Computed values

| compound | symmetry | method | result |
|---|---|---|---|
| La2GeI2 | P-3m1, #164 | r2SCAN+D4 | smallest principal value of the lattice thermal conductivity tensor at 300 K from the Boltzmann transport equation with r²SCAN 0.59 W m⁻¹ K⁻¹; fractional contribution of intermode tunnelling to κ_ph at T = 300 K from the phonon Boltzmann equation in r2SCAN 2 %; mean relative phonon linewidth at 300 K (dispersion-corrected r2SCAN) 1.2 %; r2SCAN+rVV10 anisotropy ratio (max/min) of the lattice thermal conductivity at 300 K 8.1; MFP below which phonons contribute 50% of κ_lat at 300 K (r²SCAN, BTE) 36.9 nm; κ_L (avg., isotopically pure, 300 K, r2SCAN-BTE) 3.39 W m⁻¹ K⁻¹ |
| LiBaSb | P63/mmc | r2SCAN+rVV10 | smallest principal value of the lattice thermal conductivity tensor at 300 K from the Boltzmann transport equation with r²SCAN 3.49 W m⁻¹ K⁻¹; fractional contribution of intermode tunnelling to κ_ph at T = 300 K from the phonon Boltzmann equation in r2SCAN 1 %; mean relative phonon linewidth at 300 K (BTE, r2SCAN) 0.8 %; ratio of κ_L in the most conductive direction to that in the least conductive at 300 K (Boltzmann transport, r²SCAN) 1.11; MFP below which phonons contribute 50% of κ_lat at 300 K (r²SCAN, BTE) 25.4 nm; κ_L (avg., isotopically pure, 300 K, r2SCAN-BTE) 3.85 W m⁻¹ K⁻¹ |